Simulation summary

When a neutral N interstitial in NbAu2Zn3 in P4/mmm (24-atom cell) is calculated with r²SCAN-L, the density of states within about 0.4 eV of the Fermi level is 0.402 states/eV per atom.
We ran DFT (PBEsol) on the neutral point defect V_{Cd} (site 4 of 4) in Cd6SSe5 in Cmmm (24-atom supercell) and found that its density of states within about 0.4 eV of the Fermi level is 0.474 states/eV per atom.